Simulation summary

Bi2RuAlO6 (space group R-3) by SevenNet-l3i5 (machine-learned potential) → minimum optical phonon frequency ω<sub>min</sub> at the Γ point (imaginary modes negative) 79.45 cm^-1
PbMgSe<sub>2</sub> (space group P3m1), at 2 GPa by HSE06@PBE → calculated energy gap 1.48 eV
LiBeAs (space group P4/nmm), +2% strain applied along the [100] axis by PBE → calculated energy gap 0.82 eV
Mn2HgS3 (space group P3m1) by PBEsol → E<sub>form</sub> -0.28 eV/atom
RuCo (space group Pm) by PBEsol → smallest first-neighbour distance of ruthenium 2.512 Å, maximum distance from Ru to its first-shell neighbors 2.620 Å
K2TaBiO6 (space group Pm), on the lattice of K2TaNbO6 by r2SCAN → average nearest-neighbor distance 2.145 Å, average nearest-neighbor distance at the 6-coordinate Bi site 2.023 Å
CsScCl4 (space group P42/nmc), -2% biaxial strain in the (001) plane by PBEsol → volume 36.0 A^3/atom
anti-Ruddlesden-Popper Sr4Sb2O (space group I4/mmm) by MACE-MPA-0 (machine-learned potential) → bulk modulus B 41 GPa